First-principles data

DFT (r2SCAN) gives the (100) face of Lu3Sb5O12 (I-43m) an E_surf of 1.02 J m⁻².
RPBE predicts that the (110) face of Rh2ZnGe (rhodium zinc germanide) (Fm-3m) has a DFT (RPBE) adsorption energy for H* of -0.31 eV, a DFT (RPBE) adsorption energy for S* of -1.03 eV and a DFT-RPBE ΔΔE_ads(H − S) of 0.71 eV.
DFT (r2SCAN) predicts that interstitial F in CoGaSn (F-43m) has a ΔV on adding one F atom of 21.8 Å³ and a change in total magnetization of the cell upon insertion of one F atom of 0.66 Bohr magnetons.
DFT (r2SCAN) predicts that intermetallic Ni7Zn (Fm-3m) has a bulk modulus B of 204 GPa.